First-principles data

## Cs2InAlBrCl5 (I4mm, No. 107)
hybrid DFT (HSE06) results
remark: doubtful: it includes the strain energy of another functional's geometry
energy of mixing ΔE_mix (reference states: Cs2InAlBr6 and Cs2InAlCl6, both in space group Fm-3m): 0.207 meV/atom